Computed values

tetragonal Au$_3$CaY$_2$ (No. 123)
functional: DFT-PBEsol
remark: without LO-TO splitting
maximum zone-center phonon frequency (no LO-TO splitting): 187 cm^-1

monoclinic N$_6$RuTi$_3$Zr$_2$ (No. 12)
functional: PET-OMat-S (machine-learned potential)
bulk modulus B: 246 GPa

tetragonal AgLuTe$_2$ (No. 113), (1 0 0) face, 13.7 Å film
functional: DFT (r2SCAN)
calculated minimum direct band gap: 1.177 eV

orthorhombic Bi$_3$Br$_2$NaO$_4$ (No. 38), (1 1 0) face, 5.9 Å film
functional: N12
ionisation energy: 4.77 eV

Pt2CuAl (I4/mmm), neutral Cu vacancy, 32-atom cell
functional: AM05
average DOS within approximately ±0.4 eV of the Fermi level: 0.278 states/eV per atom

tetragonal Cu$_3$Ni$_3$Pd$_4$Rh$_2$ (No. 139)
functional: DFT-PBEsol
remark: doubtful
net magnetization: 0.33 μB per atom

monoclinic NbO$_4$V (No. 13)
functional: v2-sregTM
net magnetization: 0.33 μB per atom

monoclinic Al$_3$Ni$_7$ (No. 12), neutral Al vacancy ($\mathrm{V_{Al}}$) (next to 2 Al and 10 Ni), 30-atom cell, Ni-rich
functional: TM
remark: doubtful: it includes the strain energy of another functional's geometry
E$_{form}$: 1.94 eV

monoclinic CdCs$_2$F$_6$K (No. 12), neutral K on the Cs site ($\mathrm{K_{Cs}}$), 30-atom cell
functional: hybrid DFT (HSE06)
remark: doubtful: a missing or small moment may come from starting with too little spin, or none
average DOS within approximately ±0.4 eV of the Fermi level: 0.537 states/eV per atom

MgCoAs (Pnma), In substituting for Mg, 1 in 8
functional: DFT (r2SCAN)
average DOS within approximately ±0.4 eV of the Fermi level: 0.469 states/eV per atom
DOS spin polarization near E$_F$: 4.16 %
cell spin magnetic moment: 4.928 μ_B
max. atomic spin moment m$_s$: 0.742 μ_B

orthorhombic Mo$_6$Nb$_5$Ti (No. 71), (0 0 1) face, 6.8 Å film
functional: hybrid DFT (HSE06)
remark: doubtful: it includes the strain energy of another functional's geometry
γ$_{surf}$: 2.89 J/m2

cubic AuZn$_2$Zr (No. 216), neutral Zn vacancy ($\mathrm{V_{Zn}}$) (next to 4 Zn and 4 Zr), 32-atom cell, from the pure elements
functional: DFT-PBEsol
E$_{form}$: 0.08 eV